Simulation summary

We ran DFT-r2SCAN on P substituting for Se (site 1 of 2) in 4Hb-TaSe2 (P63/mmc) (1 in 24) and found that its density of states within about 0.4 eV of the Fermi level is 0.520 states/eV per atom.
We ran DFT-PBEsol on Cr3GaHfSe8 (R3m, rhombohedral) (remark: doubtful: the moment doesn't fit the electron count, so bands are partly filled on this k-mesh) and found that its density of states within about 0.4 eV of the Fermi level is 0.267 states/eV per atom, its spin polarisation near the Fermi level is 80.14 % and its largest spin moment on one atom is 2.801 μB.
When CaNi3Al2 (P6/mmm, hexagonal) is calculated with DFT-r2SCAN, the density of states within about 0.4 eV of the Fermi level is 0.420 states/eV per atom.
When a film, in (110) orientation, of Ru3Ir2NiAl2 (roughly 8 angstroms thick, using the ordered phase's crystallographic axes, outermost aluminum atoms replaced by gallium) is calculated with HSE03, the work function is 5.07 eV.
We ran PET-OMAD-S (machine-learned potential) on WOs2Sn (P4/mmm, tetragonal) and found that its volume is 15.7 Å³ per atom.
We ran DFT-r2SCAN on Mn8Co (I4/mmm) (remark: not the ground state; doubtful) and found that its formation energy is 0.50 eV per atom.
When IrAl3 (Cmcm, orthorhombic) is calculated with DFT-r2SCAN, the density of states within about 0.2 eV of the Fermi level is 0.202 states/eV per atom.
When the (010) Zr5In surface (Cmmm, orthorhombic) (13.6 Å thick layer) is calculated with r2SCAN+D3(BJ), the density of states within about 0.2 eV of the Fermi level is 1.399 states/eV per atom.